Calculations on N substituting for O (N_O) in ZrHfO₄ in No. 7 (on the O site with 1 Hf + 2 Zr neighbours at a mean 2.11 Å, net spin 0 μB at charge +3 and 1 μB at charge +2, in a metastable form at charge +2) with r2SCAN (remark: it has rearranged away from the named sites) yield a mass-weighted lattice relaxation ΔQ between the +3 and +2 charge states of 5.24 amu^½ Å and a maximum atomic displacement between charge states +3 and +2 of 0.68 Å.
Calculations on the Zr–Zr complex (Zr_Si–Zr_Si) in low quartz (SiO₂) (net spin 0 μB at charge 0 and 1 μB at charge -1, in a metastable form at charge -1) with HSE06 (remark: the same atoms are lower as another defect; the pair isn't bound at some charges) yield a mass-weighted lattice relaxation ΔQ between the 0 and -1 charge states of 6.68 amu^½ Å and a maximum atomic displacement between charge states 0 and -1 of 0.63 Å.
Calculations on Na substituting for Al (Na_Al) in sapphire (Al₂O₃) (net spin 3 μB at charge +1 and 2 μB at charge 0) with HISS (remark: the spin is unsure) yield a mass-weighted lattice relaxation ΔQ between the +1 and 0 charge states of 1.54 amu^½ Å and a maximum atomic displacement between charge states +1 and 0 of 0.14 Å.
Calculations on Ni substituting for Zr (Ni_Zr) in baddeleyite (ZrO₂) (net spin 2 μB at charge +2 and 1 μB at charge +1, in a metastable form at charge +1) with r2SCAN (remark: the same atoms are lower as another defect; one charge would lose its carrier to a band) yield a mass-weighted lattice relaxation ΔQ between the +2 and +1 charge states of 1.96 amu^½ Å and a maximum atomic displacement between charge states +2 and +1 of 0.14 Å.
With r2SCAN, we obtain for the Ti–vacancy complex (Ti_Si–v_Si) in 4H-SiC (on the hexagonal site of Si and the quasi-cubic site of Si, net spin 2 μB at charge 0 and 3 μB at charge -1, in a metastable form at charge 0) (remark: the same atoms are lower as another defect; may be a broken-symmetry spin state; the spin is unsure; the pair isn't bound at some charges) a mass-weighted lattice relaxation ΔQ between the 0 and -1 charge states of 0.55 amu^½ Å and a maximum atomic displacement between charge states 0 and -1 of 0.04 Å.
Calculations on the Bi–Cl complex (Bi_Si–Clᵢ) in diamond cubic Si in No. 227 (net spin 0 μB at charge +2 and 1 μB at charge +1) with HSE06 (remark: one charge is never the lowest (negative U); the pair isn't bound at some charges) yield a mass-weighted lattice relaxation ΔQ between the +2 and +1 charge states of 2.45 amu^½ Å and a maximum atomic displacement between charge states +2 and +1 of 0.33 Å.